wurtzite AlN, Ca–H complex (Ca_Al–H_i), charge +1, spin 1/2, about C1 symmetry, nucleus: Al with 4 N at 1.85 to 1.91 Å, 1.91 Å from the atom with the most spin by DD-PBE0 on HSE06 geometries (remark: the isotropic part lacks core polarization) → ²⁷Al Fermi contact coupling A_iso -27.9 MHz, b(²⁷Al) = (A_∥ − A_iso)/2 0.90 MHz
α-Al2O3, Mn replacing Al, charge +1, spin 3/2, about C3 symmetry, nucleus: Al with 6 O at 1.84 to 2.02 Å, 3.57 Å from the atom with the most spin, mean of 3 alike by DD-PBE0 on HSE06 geometries (remark: the isotropic part lacks core polarization) → ²⁷Al Fermi contact coupling A_iso 1.45 MHz, b(²⁷Al) = (A_∥ − A_iso)/2 0.54 MHz